DFT results

[r²SCAN+rVV10] CdKSb (Pnma): density = 5.09 g/cm³, energy above competing phases = -82 meV/atom, cohesive energy = 2.20 eV/atom
[DFT (LDA)] Ca3Mg3PdAl2 (P-62m): density = 2.82 g/cm³, states at Fermi level = 0.68 per eV per atom
[r²SCAN+rVV10] Ag₂Br₆Sn (P3̄1m): density = 5.15 g/cm³, cohesive energy = 2.69 eV/atom
[DFT (r2SCAN)] BaCs₂O₄Si (P2₁/m): density = 5.07 g/cm³, cohesive energy = 5.06 eV/atom